First-principles data

crystal  space group  theory  density of states within about 0.2 eV of the Fermi level [states/eV per atom]
Ca2Cu3Ga  Cm  r2SCAN+SOC  0.525
AlW3Ta4  Pmmm  SOGGA  0.529